Computed values

tetragonal P4mm PbZr0.5Ti0.5O3(001) ferroelectric capacitor with Pt(001) electrodes under short-circuit boundary conditions, 17 cation planes thick, ending in (Zr,Ti)O2, ordered alloy, fcc Pt strained to fit the film, abrupt single-domain model, at the interface that the polarization points toward / r2SCAN+rVV10 (remark: not checked against measurements) / areal number density of film Ti to electrode Pt contacts 12.6 per nm² / shortest distance from a film titanium atom to an electrode platinum atom 2.93 Å / mean contact distance d(Ti_film–Pt_electrode) 2.93 Å / areal number density of film Zr to electrode Pt contacts 12.6 per nm² / shortest distance from a film zirconium atom to an electrode platinum atom 2.96 Å / mean contact distance d(Zr_film–Pt_electrode) 2.96 Å